TPSS gives PdNiCuSi (I-4m2) a formation enthalpy of -0.36 eV per atom.

HSE12 gives Hg7Se6Te (R3m) (at 2 GPa) a calculated energy gap of 0.00 eV.